Q: What does MACE-MPA-0 (machine-learned potential) give for NbHfBa2O6 (Fm-3m)?
A: The volume is 15 Å³/atom.

Task: estimate the DFT (r2SCAN) result for ordered Mo0.5W0.5Rh3Al2 (I4/mmm).
Answer: bulk modulus 244 GPa

Q: What does MEAM (force field) give for VCo5 (Cmmm)?
A: The bulk modulus is 191 GPa.

Q: What does LAK give for a 2D form of BiSnSbTe4 (P2/m) (1 layer)?
A: The electron effective mass is 0.10 m_e.

Q: What does AM05 give for a neutral Br vacancy in RbGeSbBr6 (P312) (27-atom cell)?
A: The net spin moment of the cell is 1 μB and the largest spin moment on one atom is 0.553 μB.

Q: What does sX-LDA give for the (111) surface of AuCu3-type Tl3Y (Pm-3m) (5.4 Å film) (remark: doubtful: it includes the strain energy of another functional's geometry)?
A: The surface energy is 0.7 J/m2.

Q: What does DFT (PBEsol) give for SnCu2Sr (P6_3/mmc)?
A: The bulk modulus is 55 GPa.

Q: What does r2SCAN+rVV10 give for the (110) surface of CuTi3 (P4/mmm) (8.1 Å film)?
A: The work function is 4.1 eV.

Q: What does hybrid DFT (HSE06) give for the (11-20) surface of sodium sulfhydrate (R3m) (11.1 Å film)?
A: The calculated smallest direct gap is 4.202 eV.

Task: estimate the AM05 result for V(In)[0] (site 3 of 5) in ordered In0.625Al0.375P (Cm) (32-atom cell) (remark: doubtful: the moment doesn't fit the electron count, so bands are partly filled on this k-mesh).
Answer: net spin moment of the cell 1.167 μB and largest spin moment on one atom 0.507 μB

Task: estimate the DFT (PBEsol) result for ordered In0.5Al1.5NP (P3m1).
Answer: density of states within about 0.2 eV of the Fermi level 0.100 states/eV per atom, shear modulus (Hill average) 45.99 GPa, Young's modulus (Hill average) 120.6 GPa, elastic constant C11 157.8 GPa, elastic constant C12 70.21 GPa and elastic constant C13 69.71 GPa

Q: What does SevenNet-l3i5 (machine-learned potential) give for Pt(Pd) in Al4Au3PdY2 (P-4m2) (1 in 4)?
A: The substitution energy is -0.4 eV.